DFT results

At the r2SCAN level, a Si dopant on an Al site in AlYGeO₅ in Pbam (1 out of 4) shows a substitution energy of 3.54 eV.
According to r2SCAN, a Hf dopant on a Zr site (site 1 of 2) in Zr₄C₂SbS in P6̄m2 (1 out of 16) has a substitution energy of 0.14 eV.
According to WC, a Ru dopant on a Pb site in macedonite (TiPbO₃) (1 out of 8) (remark: doubtful: it includes the strain energy of another functional's geometry) has a substitution energy of 3.40 eV.
According to PET-OMat-S+D3(BJ) (machine-learned potential), a substitutional Br dopant in diamond-cubic Ge (1 out of 54) has a substitution energy of 1.57 eV.
According to HSE06, a Sn dopant on an In site in BiInAg₄ in F4̄3m (1 out of 4) (remark: doubtful: it includes the strain energy of another functional's geometry) has a substitution energy of 0.30 eV.
According to PBEsol, Lu substituting for Pd in delafossite PdCoO2 in R-3m (1 in 7) has a substitution energy of -3.73 eV.
According to r2SCAN, a Mg dopant on an Al site in 211 MAX phase AlTa₂C (1 out of 8) has a substitution energy of 0.89 eV.
According to optB86b-vdW, a Pb dopant on a Tl site (site 1 of 2) in Tl₂RbCsI₄ in P2/m (1 out of 8) (remark: doubtful: it includes the strain energy of another functional's geometry) has a substitution energy of 1.57 eV.